Calculated properties

HSE06 ΔSCF on r²SCAN geometries run on amorphous In-Ga-Zn oxide (In:Ga:Zn = 2:1:3), Ga atom (with a share of the trapped electrons; neighbours O at 1.87, 1.90 and 1.93 Å; nearest metal Zn at 2.69 Å; 1.65 Å from the defect) at an O vacancy (charge 0; the missing O was bonded to 1 In, 1 Ga and 1 Zn; nearest metals Ga at 1.7 Å, Zn at 1.7 Å, In at 2.2 Å, In at 3.0 Å and Zn at 3.3 Å) (remark: not checked against measurements; a learned potential made the glass) finished: Ga 2p core-level shift (CLS) from the mean Ga binding energy in the pristine film = -0.66 eV